Simulation summary

| crystal | system | theory | remark | result |
|---|---|---|---|---|
| acetylacetone (enol) adsorbed on bare α-quartz SiO2(0001), closed by siloxane bridges | intact molecule, surface coverage 0.70 nm^-2 | r2SCAN+rVV10 | not checked against measurements | adsorption energy (negative if bound) -0.50 eV |
| reaction Cu(acac)2(g) + 8 Al(CH3)2Cl(g) → CuAl2(s) + 2 Al(acac)(CH3)2(g) + 4 Al(CH3)Cl2(g) + 8 CH3(g) | acac: acetylacetonate | RPBE//rev-vdW-DF2 | this method missed its lab check, putting depositions too far uphill | ΔEel for the reaction 8.99 eV; free energy of reaction, ΔGr, at 200 °C and a partial pressure of 1 bar for each gas 5.57 eV; free energy of reaction, ΔGr, at 300 °C and a partial pressure of 1 bar for each gas 4.99 eV; free energy of reaction, ΔGr, at 400 °C and a partial pressure of 1 bar for each gas 4.41 eV |
| SiO2/Si0.5Ge0.5(001) stack (unstrained substrate) | Si atom (bonded to 1 O at 1.66 Å, 2 Si at 2.38 to 2.44 Å and 1 Ge at 2.40 Å; 0.7 Å into the Si0.5Ge0.5 from the interface) in a stack | HSE06 ΔSCF | atoms' shifts narrowly missed their lab check; one small model of the interface; the alloy is an ordered stand-in; the frozen core made Si's shifts 12% too large in test molecules | Si 2p binding energy shift relative to the average inside the Si0.5Ge0.5 layer 0.95 eV |
| NiAl(110) slab with one Ge atom substituted at the Ni site 0.2 Å below its Al/Ni-terminated surface | Ge moves off-site on relaxation | r2SCAN+rVV10 on rescaled rev-vdW-DF2 geometries | the same calculation in rev-vdW-DF2 missed its lab check on pure metals | substitution energy ΔE_sub (Ge source: solid Ge, Ni sink: bulk ferromagnetic Ni) 0.52 eV; segregation energy E_seg with respect to the same type of site at a depth of 4.2 Å (negative if this site is favoured) -2.06 eV |